Simulation summary

Formula  Symmetry  Case  Theory  Result
Fe4Co2PdNi  P4mm  at 6 GPa  GGA-PBEsol  volume 11.2 Å³ per atom
TaNb2Si6 (tantalum niobium silicide)  I2_12_12_1, #24  I212121 atomic arrangement with 67% mixed pairs  HSE  density of states within about 0.4 eV of the Fermi level 0.254 states/eV per atom
V3Te (vanadium telluride)  I-42m, #121  -  r²SCAN  volume 15.6 Å³ per atom
Ga2 In2 P1 Sb3  P3m1, #156  -  PET-OMAD-S (machine-learned potential)  volume 29.3 Å³ per atom